DFT results

With HSE06 on r2SCAN geometries, we obtain for a Zn atom (bonded to 4 O at 1.87 to 2.45 Å) in amorphous Ga-Zn oxide (Ga:Zn = 1:2) (defect-free, quenched sample 5) (remark: such values missed their lab check; a learned potential made the glass) a ⁶⁷Zn quadrupolar coupling constant C_Q of 49.3 MHz.
With HSE06 on r2SCAN geometries, we obtain for a Zn atom (neighbours O at 2.03, 2.10, 2.11 and 2.13 Å; H at 1.61 Å; nearest metal Zn at 3.09 Å; 1.61 Å from the defect) at an O vacancy holding one H (charge -1; as H on metal; the missing O was bonded to 2 Ga and 1 Zn; nearest metals Ga at 1.4 Å, Ga at 2.1 Å, Zn at 2.6 Å, Ga at 2.9 Å and Ga at 3.1 Å) in amorphous In-Ga-Zn oxide (In:Ga:Zn = 1:2:1) (remark: such values missed their lab check; a learned potential made the glass; it may ionize in a larger cell; metals trap two of the electrons, and in HSE06 such forms are almost never as stable as charge +1) a ⁶⁷Zn quadrupolar coupling constant C_Q of -26.5 MHz and a ηQ of 0.69.
With r2SCAN, we obtain for a Zn atom (bonded to 4 O at 1.87 to 2.04 Å) (the higher in coupling of 2 such) in a-InGaZnO (In:Ga:Zn = 2:1:3) (undefected host, quenched structure no. 7) (remark: such values missed their lab check; a learned potential made the glass) a ⁶⁷Zn quadrupolar coupling constant C_Q of 20.5 MHz and a ηQ of 0.70.
Calculations on a Zn atom (bonded to 4 O; 3.35 Å from the defect) at an O vacancy with one H 2.1 Å away (charge -1; as H on metal; the missing O was bonded to 1 Ga and 2 Zn; the metals nearest to the vacant site are Ga at 1.5 Å, Zn at 1.6 Å, Zn at 1.9 Å, Ga at 3.3 Å and Zn at 3.4 Å) in amorphous In-Ga-Zn oxide (In:Ga:Zn = 1:1:4) with LAK on r2SCAN geometries (remark: such values missed their lab check; a learned potential made the glass; it may ionize in a larger cell; metals trap two of the electrons, and in HSE06 such forms are almost never as stable as charge +1) yield a ⁶⁷Zn quadrupolar coupling constant C_Q of -16.1 MHz.
With HSE06 on r2SCAN geometries, we obtain for a Zn atom (with a share of the trapped electrons; neighbours O at 2.00, 2.00 and 2.15 Å; nearest metal Zn at 2.35 Å; 3.92 Å from the defect) at interstitial H (charge -1; as a hydroxyl; nearest metals Zn at 2.2 Å, In at 2.5 Å, Zn at 2.5 Å, Zn at 2.6 Å and Zn at 2.7 Å) in amorphous indium zinc oxide with an atomic In:Zn ratio of 1:2 (remark: such values missed their lab check; a learned potential made the glass; it may ionize in a larger cell; metals trap two of the electrons, and in HSE06 such forms are almost never as stable as charge +1; includes a lasting rearrangement of the glass; the sign means little, as η is near 1) a ⁶⁷Zn quadrupolar coupling constant C_Q of 20.4 MHz and a ηQ of 0.93.
Calculations on a Zn atom (bonded to 4 O; 3.08 Å from the defect) at an O vacancy holding two H (charge +2; as one H on metal and a hydroxyl; the missing O was bonded to 1 In and 2 Zn; nearest metals Zn at 1.9 Å, Zn at 2.0 Å, In at 2.2 Å, Zn at 2.7 Å and Zn at 3.1 Å) in a-InGaZnO (In:Ga:Zn = 5:1:6) with LAK on r2SCAN geometries (remark: such values missed their lab check; a learned potential made the glass) yield a ⁶⁷Zn quadrupolar coupling constant C_Q of 22.8 MHz.
Calculations on a Zn atom (bonded to 4 O; 3.40 Å from the defect) at interstitial H (charge -1; as a hydroxyl; nearest metals Zn at 2.4 Å, Zn at 2.4 Å, Zn at 2.7 Å, Zn at 2.7 Å and Zn at 3.0 Å) in amorphous indium zinc oxide with an atomic In:Zn ratio of 1:5 with r2SCAN (remark: such values missed their lab check; a learned potential made the glass; it may ionize in a larger cell; metals trap two of the electrons, and in HSE06 such forms are almost never as stable as charge +1; includes a lasting rearrangement of the glass) yield a ⁶⁷Zn quadrupolar coupling constant C_Q of -12.2 MHz and a ηQ of 0.28.
With HSE06 on r2SCAN geometries, we obtain for a Zn atom (bonded to 4 O at 1.90 to 2.10 Å) in amorphous Ga-Zn oxide (Ga:Zn = 1:1) (defect-free, quenched sample 8) (remark: such values missed their lab check; a learned potential made the glass) a ⁶⁷Zn quadrupolar coupling constant C_Q of 23.6 MHz.
With HSE06 on r2SCAN geometries, we obtain for a Zn atom (bonded to 4 O; 3.64 Å from the defect) at an O vacancy (charge +2; the missing O was bonded to 4 Zn; nearest metals Zn at 1.9 Å, Zn at 2.1 Å, Zn at 2.4 Å, Zn at 2.9 Å and Zn at 2.9 Å) in amorphous In-Zn oxide (In:Zn = 1:3) (remark: such values missed their lab check; a learned potential made the glass) a ⁶⁷Zn quadrupolar coupling constant C_Q of -20.2 MHz.
With LAK on r2SCAN geometries, we obtain for a Zn atom (bonded to 4 O; 3.30 Å from the defect) (the lower in coupling of 2 such) at an O vacancy holding one H (charge -1; as H on metal; the missing O was bonded to 1 Ga and 3 Zn; nearest metals Ga at 1.6 Å, Zn at 1.7 Å, Zn at 2.1 Å, Zn at 2.2 Å and Zn at 3.0 Å) in amorphous Ga-Zn oxide (Ga:Zn = 1:5) (remark: such values missed their lab check; a learned potential made the glass; it may ionize in a larger cell; metals trap two of the electrons, and in HSE06 such forms are almost never as stable as charge +1) a ⁶⁷Zn quadrupolar coupling constant C_Q of -18.6 MHz.
With HSE06 on r2SCAN geometries, we obtain for a Zn atom (bonded to 4 O at 1.93 to 2.04 Å) in a-InGaZnO (In:Ga:Zn = 1:3:6) (undefected host, quenched structure no. 6) (remark: such values missed their lab check; a learned potential made the glass) a ⁶⁷Zn quadrupolar coupling constant C_Q of 17.8 MHz.
With LAK on r2SCAN geometries, we obtain for a Zn atom (neighbours O at 1.87, 1.87 and 1.92 Å; nearest metal Zn at 2.83 Å; 2.45 Å from the defect) at an O vacancy (charge +2; the missing O was bonded to 2 In, 1 Ga and 1 Zn; nearest metals In at 2.3 Å, Zn at 2.5 Å, Ga at 2.8 Å, In at 2.8 Å and Ga at 3.0 Å) in a-InGaZnO (In:Ga:Zn = 1:1:2) (remark: such values missed their lab check; a learned potential made the glass) a ⁶⁷Zn quadrupolar coupling constant C_Q of 60.2 MHz and a ηQ of 0.09.
With r2SCAN, we obtain for a Zn atom (bonded to 4 O; 3.73 Å from the defect) at an O vacancy with one H 2.2 Å away (charge -1; as H on metal; the missing O was bonded to 3 Ga; the metals nearest to the vacant site are Ga at 1.6 Å, Ga at 1.6 Å, Ga at 2.5 Å, Ga at 3.2 Å and Ga at 3.3 Å) in a-InGaZnO (In:Ga:Zn = 1:3:2) (remark: such values missed their lab check; a learned potential made the glass; metals trap two of the electrons, and in HSE06 such forms are almost never as stable as charge +1) a ⁶⁷Zn quadrupolar coupling constant C_Q of -8.1 MHz and a ηQ of 0.72.
With r2SCAN, we obtain for a Zn atom (bonded to 5 O; 3.71 Å from the defect) at an O vacancy holding one H (charge -1; as H on metal; the missing O was bonded to 4 In; nearest metals In at 1.9 Å, In at 2.0 Å, In at 2.3 Å, In at 2.9 Å and Zn at 3.7 Å) in amorphous indium zinc oxide with an atomic In:Zn ratio of 5:1 (remark: such values missed their lab check; a learned potential made the glass; it may ionize in a larger cell; metals trap two of the electrons, and in HSE06 such forms are almost never as stable as charge +1; the sign means little, as η is near 1) a ⁶⁷Zn quadrupolar coupling constant C_Q of 17.2 MHz and a ηQ of 0.95.
With r2SCAN, we obtain for a Zn atom (bonded to 3 O and 1 H; to 4 O without the defect; 1.68 Å from the defect) at an O vacancy holding one H (charge +1; as H on metal; the missing O was bonded to 1 In, 1 Ga and 2 Zn; nearest metals Zn at 1.9 Å, Zn at 2.0 Å, Ga at 2.1 Å, In at 2.4 Å and In at 3.3 Å) in a-InGaZnO (In:Ga:Zn = 2:3:1) (remark: such values missed their lab check; a learned potential made the glass) a ⁶⁷Zn quadrupolar coupling constant C_Q of 16.3 MHz and a ηQ of 0.53.
With r2SCAN, we obtain for a Zn atom (bonded to 3 O; to 4 O without the defect; 1.46 Å from the defect) at an O vacancy (charge 0; the missing O was bonded to 1 In and 3 Zn; nearest metals Zn at 1.5 Å, In at 1.9 Å, Zn at 2.3 Å, Zn at 2.5 Å and Zn at 3.7 Å) in amorphous In-Ga-Zn oxide (In:Ga:Zn = 2:1:2) (remark: such values missed their lab check; a learned potential made the glass; the sign means little, as η is near 1) a ⁶⁷Zn quadrupolar coupling constant C_Q of 18.2 MHz and a ηQ of 0.91.
Calculations on a Zn atom (bonded to 4 O; 3.90 Å from the defect) (the lower in coupling of 2 such) at an O vacancy holding one H (charge -1; as H on metal; the missing O was bonded to 2 In, 1 Ga and 1 Zn; nearest metals In at 1.8 Å, Zn at 1.9 Å, Ga at 2.3 Å, In at 2.6 Å and Zn at 3.0 Å) in amorphous InGaZnO4 with HSE06 on r2SCAN geometries (remark: such values missed their lab check; a learned potential made the glass; it may ionize in a larger cell; metals trap two of the electrons, and in HSE06 such forms are almost never as stable as charge +1; the sign means little, as η is near 1) yield a ⁶⁷Zn quadrupolar coupling constant C_Q of -23.5 MHz.
With HSE06 on r2SCAN geometries, we obtain for a Zn atom (bonded to 4 O; 2.62 Å from the defect) at an O vacancy with one H 3.3 Å away (charge -1; as H on metal; the missing O was bonded to 3 In and 1 Zn; the metals nearest to the vacant site are In at 1.8 Å, In at 1.9 Å, In at 2.0 Å, In at 3.4 Å and In at 3.5 Å) in amorphous indium zinc oxide with an atomic In:Zn ratio of 2:1 (remark: such values missed their lab check; a learned potential made the glass; metals trap two of the electrons, and in HSE06 such forms are almost never as stable as charge +1) a ⁶⁷Zn quadrupolar coupling constant C_Q of 26.7 MHz.
With r2SCAN, we obtain for a Zn atom (bonded to 5 O at 1.89 to 2.22 Å) in a-InGaZnO (In:Ga:Zn = 1:4:1) (undefected host, quenched structure no. 5) (remark: such values missed their lab check; a learned potential made the glass) a ⁶⁷Zn quadrupolar coupling constant C_Q of -21.4 MHz and a ηQ of 0.49.
Calculations on a Zn atom (bonded to 4 O at 1.91 to 2.05 Å) in amorphous In-Zn oxide (In:Zn = 1:1) (defect-free, quenched sample 7) with HSE06 on r2SCAN geometries (remark: such values missed their lab check; a learned potential made the glass) yield a ⁶⁷Zn quadrupolar coupling constant C_Q of 26.6 MHz.
With HSE06 on r2SCAN geometries, we obtain for a Zn atom (bonded to 5 O; 3.92 Å from the defect) at an O vacancy holding one H (charge -1; as H on metal; the missing O was bonded to 1 Ga and 2 Zn; nearest metals Zn at 1.6 Å, Ga at 1.6 Å, Zn at 2.6 Å, Zn at 2.7 Å and Zn at 3.4 Å) in a-InGaZnO (In:Ga:Zn = 2:1:1) (remark: such values missed their lab check; a learned potential made the glass; it may ionize in a larger cell; metals trap two of the electrons, and in HSE06 such forms are almost never as stable as charge +1) a ⁶⁷Zn quadrupolar coupling constant C_Q of -25.6 MHz.
Calculations on a Zn atom (bonded to 4 O; to 5 O without the defect; 2.40 Å from the defect) at an O vacancy holding two H (charge 0; as two H on metals; the missing O was bonded to 1 In, 1 Ga and 2 Zn; nearest metals Ga at 1.6 Å, Zn at 1.9 Å, In at 2.5 Å, Zn at 2.7 Å and Zn at 3.4 Å) in a-InGaZnO (In:Ga:Zn = 4:2:3) with HSE06 on r2SCAN geometries (remark: such values missed their lab check; a learned potential made the glass) yield a ⁶⁷Zn quadrupolar coupling constant C_Q of 31.1 MHz.
With HSE06 on r2SCAN geometries, we obtain for a Zn atom (bonded to 5 O; to 4 O without the defect; 2.39 Å from the defect) at interstitial H (charge -1; as a hydroxyl; nearest metals Zn at 2.3 Å, Zn at 2.4 Å, In at 2.5 Å, Zn at 2.7 Å and Ga at 2.8 Å) in a-InGaZnO (In:Ga:Zn = 5:1:3) (remark: such values missed their lab check; a learned potential made the glass; the structure isn't a minimum in HSE06; it may ionize in a larger cell; metals trap two of the electrons, and in HSE06 such forms are almost never as stable as charge +1; includes a lasting rearrangement of the glass; the sign means little, as η is near 1) a ⁶⁷Zn quadrupolar coupling constant C_Q of -14.8 MHz.